First-principles data

Q: What does r²SCAN give for rhombohedral AgY$_3$Zn$_8$ (R3m)?
A: The bare plasma frequency ω$_{pl}$ is 3.30 eV, the Fermi-surface rms average of v$_F$ is 4.08 ×10⁵ m/s, the ρλ is 19.7 ×10⁻¹⁶ Ω m², the minimum plasma energy ħω_p is 2.95 eV, the max. plasma freq. is 3.46 eV and the ρ$_{0λ}$ along the best axis is 17.7 ×10⁻¹⁶ Ω m².